Calculated properties

Task: estimate the hybrid DFT (HSE06) result for Zn on Hf's site near the interface of amorphous HfO2 on amorphous In3GaZn2O8 (0.9 Å into the amorphous HfO2 from interface 2, at a site bonded to 8 O) (remark: one site in one model; a metastable level; the glass itself may hold the carrier; includes a wider rearrangement of the stack; involves a charge at which the stack's own anions bond to each other; this method missed its lab check; includes rebonding).
Answer: E − EV of amorphous In3GaZn2O8 for the vertical +1 → 0 transition 2.34 eV, reorganization energy in the final charge state, q = +1 → 0 1.52 eV and mass-weighted displacement ΔQ between charge states +1 and 0 16.0 amu^½ Å